orthorhombic HfSnO4 in Cmmm by HSE06 → calculated electronic band gap 3.8 eV
SnGeO4 in Cmmm, +0.75% shear strain between [010] and [001] by GW (G0W0 from PBE) → calculated electronic band gap 2.1 eV
Pb2GaSbO6 in P4/mmm by PBEsol → calculated electronic band gap 0.6 eV
cubic KTaO3, (001) in-plane biaxial strain of -1.6% by GW (G0W0 from LDA) → calculated electronic band gap 3.7 eV; vs observed: unstrained KTaO3 (perovskite, Pm-3m): band gap 3.5 eV (approximate)
trigonal Al4PAsSb2 in P3m1 by r²SCAN → calculated electronic band gap 0.7 eV
rhombohedral ordered Mg0.75Zn0.25O in R-3m by PBEsol → calculated electronic band gap 3.3 eV
monoclinic RbH2PO4 in P21/c by PBE → calculated electronic band gap 5.2 eV
trigonal YInN2 in P3m1 by LDA → calculated electronic band gap 0.5 eV
WNbTe4, atomically thin sheet, strained +2% along both in-plane axes by r²SCAN → calculated electronic band gap 0.0 eV
monoclinic ordered SnS0.5Se1.5 in Pm by GW (G0W0 from LDA) → calculated electronic band gap 0.9 eV
rhombohedral ZrTi6N7 in R-3m, at p = 5 GPa by PBE → calculated electronic band gap 0.0 eV
hexagonal WSeTe in P-6m2, in the TiSeTe lattice by rev-vdW-DF2 (remark: doubtful: the gap is so narrow that the bands may be crossed or inverted) → calculated electronic band gap 0.0 eV
trigonal In3GaTeSe3 in P3m1, (0001) in-plane biaxial strain of +1.2% by PBE+D3(BJ) (remark: doubtful: the gap is so narrow that the bands may be crossed or inverted) → calculated electronic band gap 0.0 eV
trigonal ordered Sn0.25Si0.75 in P3m1 by PBE0 → calculated electronic band gap 1.2 eV
monoclinic ordered Ge0.25Si0.75 in P2/m by PBEsol → calculated electronic band gap 0.4 eV
tetragonal ZrNi in P4/mmm, at p = 7.5 GPa by PBEsol → calculated electronic band gap 0.0 eV; vs observed: ZrNi (CrB type, Cmcm) at ambient pressure: band gap 0 eV (a metal, no gap)